DFT results

| Formula | Case | Method | Remark | Result |
|---|---|---|---|---|
| α-cristobalite SiO2(101) with 2.4 OSiMe3 and 2.4 OH per nm² | etch step (*O)Si(CH3)3 + HF(g) + H2O(g) → *OH + H2O(g) + SiF(CH3)3(g) (HF breaking the last Si-O back bond, with H2O as the proton's relay), 1.63 nm² cell | r²SCAN+rVV10 | - | zero-point correction to the activation barrier (from the adsorbed state) -0.01 eV; zero-point correction to the transition-state energy (relative to the separated reactants) 0.18 eV; zero-point correction to the co-adsorption energy of both molecules before reaction 0.19 eV; zero-point correction to the reaction energy (from the separated reactants to the separated products) 0.02 eV |
| CaF<sub>2</sub> (111) surface | ligand transfer F* + HBr → Br* + HF, which hands Br to a top Ca atom (originally bonded to 7 F), 1.52 nm^2 surface supercell | r²SCAN+rVV10 | the saddle covers only a later part of the step | zero-point correction to the activation barrier (from the start of the path) 0.03 eV; zero-point correction to the transition-state energy (relative to the separated reactants) 0.09 eV |
| Si(111) with one Cl bonded to every outermost Si atom | etch step (*Si)3SiCl + Br(g) → (*Si)2SiBrCl + *Si• (Br• breaking the Si-Si back bond), 1.15 nm^2 surface supercell | r²SCAN+rVV10 | - | zero-point correction to the activation barrier (from the adsorbed state) -0.02 eV |
| β-Si<sub>3</sub>N<sub>4</sub>(0001) (NH<sub>2</sub>: 6.0/nm², NH: 6.0/nm²) | reaction N-Zr(NEtMe)3* + NH3 + NH3 → N-Zr(NH2)(NEtMe)2* + HNEtMe + NH3 (co-reactant's ligand exchange; following N-H* + Zr(NEtMe)4 → N-Zr(NEtMe)3* + HNEtMe; the grafted Zr is bonded to one NH and one NH2 of the surface), slab area 1.50 nm² per cell | r²SCAN+rVV10 | - | zero-point correction to the activation barrier (from the adsorbed state) -0.20 eV; zero-point correction to the transition-state energy (relative to the separated reactants) -0.02 eV; zero-point correction to the reaction energy (from the separated reactants to the separated products) 0.07 eV |
| hydroxylated m-HfO<sub>2</sub>(-111) (2.3 terminal OH nm⁻², 2.3 bridging OH nm⁻²) | reaction O-Zr(NMe2)3* + H2O → O-Zr(NMe2)2(OH)* + HNMe2 (co-reactant's ligand exchange; following O-H* + Zr(NMe2)4 → O-Zr(NMe2)3* + HNMe2; the grafted Zr is bonded to two O of the surface), periodic surface cell, 1.31 nm² | r²SCAN+rVV10 | - | zero-point correction to the activation barrier (from the adsorbed state) -0.07 eV; zero-point correction to the transition-state energy (relative to the separated reactants) 0.05 eV; zero-point correction to the adsorption energy before reaction 0.12 eV; zero-point correction to the reaction energy (from the separated reactants to the separated products) 0.06 eV |
| otherwise chlorine-terminated Ge(001) 2x1 surface | reaction C2H2(g) → C2H2* (addition to dangling bonds; one C atom bonds to each site) at the two atoms of one dimer (bare Ge and bare Ge), periodic surface cell, 2.56 nm² | r²SCAN+rVV10 | - | zero-point correction to the activation barrier (from the adsorbed state) -0.02 eV; zero-point correction to the transition-state energy (relative to the separated reactants) 0.02 eV; zero-point correction to the adsorption energy before reaction 0.03 eV; zero-point correction to the reaction energy (from the separated reactants to the product) 0.13 eV |
| clean α-Al<sub>2</sub>O<sub>3</sub>(0001) surface | ligand transfer O* + Hacnac → O-H* + acnac* (acnac = 4-iminopent-2-en-2-olate), which hands acnac to a top Al atom (originally bonded to 3 O), 1.37 nm^2 surface supercell | r²SCAN+rVV10 | - | zero-point correction to the activation barrier (from the adsorbed state) -0.16 eV; zero-point correction to the transition-state energy (relative to the separated reactants) -0.10 eV; zero-point correction to the adsorption energy before reaction 0.06 eV; zero-point correction to the reaction energy (from the separated reactants to the product) 0.04 eV |
| hydrogen-passivated Si<sub>0.5</sub>Ge<sub>0.5</sub>(100)-2×1 surface with a single H bonded to every dimer atom | etch step (*Ge)(*Si)(*SiH)GeF + HF(g) → (*Ge)(*Si)GeF2 + *SiH2 (HF breaking the Ge-Si dimer bond), reactive Ge (initial bond lengths to F, Si, Si, Ge of 1.77, 2.40, 2.46, 2.44 Å), scission of the 2.46 Å bond, 1.22 nm² supercell | r²SCAN+rVV10 | one random arrangement of the alloy | zero-point correction to the activation barrier (from the adsorbed state) -0.09 eV; zero-point correction to the transition-state energy (relative to the separated reactants) -0.02 eV; zero-point correction to the adsorption energy before reaction 0.08 eV; zero-point correction to the reaction energy (from the separated reactants to the product) 0.02 eV |
| hydroxylated monoclinic ZrO<sub>2</sub>(001) (7.5 nm⁻² bridging OH) | etch step *Zr + *OH + HF(g) + H2O(g) → *Zr-F + H2O(g) + H2O(g) (HF turning OH into H2O, with H2O as the proton's relay), supercell cross-section 1.07 nm² | r²SCAN+rVV10 | - | zero-point correction to the activation barrier (from the adsorbed state) -0.03 eV; zero-point correction to the transition-state energy (relative to the separated reactants) 0.13 eV; zero-point correction to the co-adsorption energy of both molecules before reaction 0.16 eV; zero-point correction to the reaction energy (from the separated reactants to the separated products) 0.00 eV |
| bare Pt(111) surface | reaction ZnEt* → Zn* + Et* (further dissociation; following ZnEt2 → ZnEt* + Et*; the grafted Zn is bonded to three Pt of the surface), periodic surface cell, 1.07 nm² | r²SCAN+rVV10 | its electronic state is in doubt | zero-point correction to the activation barrier -0.04 eV; zero-point correction to the reaction energy 0.01 eV |
| hydroxylated anatase TiO2(001), with 4.7 terminal OH per nm² | reaction O-Ti(OMe)3* + H2O → O-Ti(OH)(OMe)2* + MeOH (co-reactant's ligand exchange; following O-H* + Ti(OMe)4 → O-Ti(OMe)3* + MeOH; the grafted Ti is bonded to one O and one OH of the surface), 1.28 nm² cell | r²SCAN+rVV10 | the saddle covers only a later part of the step | zero-point correction to the activation barrier (from the adsorbed state) -0.07 eV; zero-point correction to the transition-state energy (relative to the separated reactants) 0.05 eV |
| bare W(110) | etch step CH3F(g) → CH3 (on 3 W) + F (on 1 W) (CH3F breaking its C-F bond), 1.13 nm² cell | r²SCAN+rVV10 | - | zero-point correction to the activation barrier (from the adsorbed state) -0.13 eV; zero-point correction to the transition-state energy (relative to the separated reactants) -0.09 eV; zero-point correction to the adsorption energy before reaction 0.04 eV; zero-point correction to the reaction energy (from the separated reactants to the product) -0.10 eV |